formula  space group  method  remark  formation energy [eV per atom]
Ta2Nb3CN4  P3m1  DFT-LDA  -  -1.52
orthorhombic Ta<sub>4</sub>Pd<sub>3</sub>Pt<sub>3</sub>  Cmmm, #65  MACE-MPA-0 (machine-learned potential)  -  -0.49
rhombohedral Ga<sub>2</sub>ZnGeO<sub>6</sub>  R3, #146  hybrid DFT (HSE06)  -  -1.77
Ti5TaN6  P-3m1  DFT-LDA  doubtful: it includes the strain energy of another functional's geometry  -2.04
trigonal VMoN<sub>2</sub>  P312, #149  PET-OMat-S (machine-learned potential)  -  -0.80
trigonal Sb<sub>2</sub>AlAs<sub>3</sub>  P-3m1, #164  hybrid DFT (HSE06)  doubtful: it includes the strain energy of another functional's geometry  0.00
tetragonal Li<sub>2</sub>ZnGeSe<sub>4</sub>  I-42m, #121  DFT (r2SCAN)  -  -0.89
trigonal HfZrO  P3m1, #156  hybrid DFT (HSE06)  doubtful: it includes the strain energy of another functional's geometry  -1.80
L12 AuAg<sub>3</sub>  Pm-3m, #221  rSCAN  -  -0.05
hexagonal ZrAgZn  P-6m2, #187  DFT (r2SCAN)  -  -0.18
tetragonal ScTaP  P4/nmm, #129  MACE-MPA-0 (machine-learned potential)  -  -0.90
orthorhombic TaPt<sub>2</sub>  Cmcm, #63  DFT (r2SCAN)  -  -0.81